| compound | system | method | remark | ¹⁷O quadrupolar coupling constant C_Q [MHz] |
|---|---|---|---|---|
| amorphous In-Ga-Zn-O (In:Ga:Zn = 1:1:4) | O atom (bonded to 2 In and 2 Zn; 3.14 Å from the defect) at interstitial H (charge -1; as H on metal; nearest metals Zn at 1.6 Å, Zn at 1.7 Å, In at 2.9 Å, In at 2.9 Å and Zn at 3.0 Å) | LAK on r2SCAN geometries | such values missed their lab check; a learned potential made the glass; usually not the lowest form at this charge | 3.19 |